Calculated properties

Compound, Functional, Remark, Result
amorphous Ti₂₀.₄Zr₈.₂Pb₇.₁O₆₄.₃, r2SCAN+rVV10, a learned potential made the glass, density ρ 5.374 g/cm^3; modulus of elasticity in tension 92.9 GPa; average cation CN 5.87; mean bond length 2.121 Å; E_form -3.11 eV atom⁻¹
"amorphous germanium-arsenic-selenium-sulfur (20 at.% Ge, 31 at.% As, 29 at.% Se and 20 at.% S)", r²SCAN, a learned potential made the glass, ε(0) 10.9
"amorphous Si₀.₄₂₅B₀.₃₁₅N₀.₂₆:H (27 at.% H, density 2.124 g/cm³)", r²SCAN, a learned potential made the glass, ε(0) 9.25
amorphous Hf₁₇.₁Al₉.₄Ti₈.₄O₆₅.₁, r2SCAN+rVV10, a learned potential made the glass, density ρ 6.728 g/cm^3; modulus of elasticity in tension 141 GPa; average cation CN 5.75; mean bond length 2.001 Å; E_form -3.49 eV atom⁻¹